Computed values

* Pd2NiPtSi2 in Pmm2, 3 + 3 superlattice: AM05 (remark: doubtful: it includes the strain energy of another functional's geometry) ΔE_f -0.72 eV atom⁻¹
* ordered Cr2Al0.5Ga0.5 in P4/nmm, superlattice with 2/2 periodicity: rSCAN (remark: doubtful: it includes the strain energy of another functional's geometry) ΔE_f 0.06 eV atom⁻¹